DFT results

Within rev-vdW-DF2, the reaction HI* → H* + I* on Rh(111) precovered with 2.5 Me-amd per nm² (1.57 nm² cell, Me-amd: N,N'-dimethylacetamidinate) (remark: the saddle is mainly another motion than the bond's breaking) is found to have a I-H distance in the transition state (breaking bond) of 1.74 Å, a magnitude of the transition state's imaginary frequency (rigid slab) of 311 cm-1, a net Bader charge on the adsorbate in the transition state of 0.10 e and a zero-point correction to the forward barrier of -0.01 eV.
the reaction HI* → H* + I* on Si-terminated MnP-type RhSi(011) (axes b < a < c) precovered with 8.8 I per nm² (surface cell area 1.58 nm²) was studied in rev-vdW-DF2 (remark: the barrier may be too high, as the path starts above the reactants' lowest state; the barrier may be too low, as DFT didn't follow the whole path), where its I-H distance in the transition state (breaking bond) equals 1.79 Å, its magnitude of the transition state's imaginary frequency (rigid slab) equals 119 cm-1, its net Bader charge on the adsorbate in the transition state equals -0.13 e and its zero-point correction to the forward barrier equals -0.05 eV.
Within rev-vdW-DF2, the reaction HI* → H* + I* on Ir(111) precovered with 1.9 (MeCp) per nm² (1.61 nm² cell) (remark: the saddle is mainly another motion than the bond's breaking) is found to have a I-H distance in the transition state (breaking bond) of 1.68 Å, a magnitude of the transition state's imaginary frequency (rigid slab) of 391 cm-1, a net Bader charge on the adsorbate in the transition state of 0.15 e and a zero-point correction to the forward barrier of -0.02 eV.